| crystal | case | theory | remark | isotropic ¹⁷⁷Hf hyperfine coupling a [MHz] | axial ¹⁷⁷Hf hyperfine coupling b (A∥ = a + 2b) [MHz] |
|---|---|---|---|---|---|
| ferroelectric orthorhombic hafnium oxide | La incorporated on the Hf sublattice, charge 0, spin 1/2, about C1 symmetry, nucleus: Hf with 7 O at 2.02 to 2.25 Å, 2.1 Å from the atom with the most spin, mean of 2 alike | PBEsol on HSE06 geometries | a lower, rearranged state exists; the electron may be partly the host's own; the isotropic part lacks core polarization | -16.1 | -0.75 |